Simulation summary

We ran r²SCAN on half-Heusler GaPtTa (-2% uniaxial strain along [110]) and found that its E(ε) − E(0) is 4.919 meV atom⁻¹ and its axial stress under uniaxial loading (tensile positive) is -4.211 GPa.
When BeCN2 (I-42d) is calculated with BLYP, the calculated lowest direct band-gap energy E_dir is 4.529 eV.
When tetragonal RhAu2Fe (No. 119) (at 4 GPa) is calculated with WC, the total magnetic moment per atom is 0.98 μB per atom.
We ran r²SCAN on rhombohedral BiInS2 (No. 160) and found that its D_calc is 5.804 g/cm^3, its average nearest-neighbor distance is 2.838 angstrom, its cell parameter a is 4.031 angstrom, its c is 23.66 angstrom and its ⟨d_NN⟩ (S site, 6-fold coordination) is 3.073 angstrom.
When tetragonal In2CuAgTe4 (No. 121) (+1% biaxial strain in the (001) plane) is calculated with GGA-PBEsol, the E(ε) − E(0) is 0.930 meV atom⁻¹ and the mean in-plane stress σ_∥ (positive = tensile) is 0.469 GPa.
When Cu3Si (Cmmm) is calculated with r²SCAN, the E_f is 0.02 eV atom⁻¹. When Cu3Si (phase not stated) is measured, the formation enthalpy is -13.6 kJ/mol, or -0.0352 eV/atom.
We ran HSE06 on MgHf2Au3 (P4/mmm) (at 7.5 GPa) and found that its lowest optical phonon frequency at Γ (imaginary shown as negative) is 59.26 cm⁻¹.
We ran LDA on Y2ZnIn (I4/mmm) and found that its DOS near E_F (about ±0.4 eV) is 0.701 states/eV per atom.